First-principles data

Formula, Symmetry, System, Functional, Result
Sr2SiO4, Fddd, "(001)-oriented surface, film 6.4 angstroms in thickness", DFT-PBEsol, electron affinity χ 2.4 eV
TiHfS4, C2/m, "atomically thin sheet, thickness of 2 layers", SCAN+rVV10, theoretical electronic band gap 0.7 eV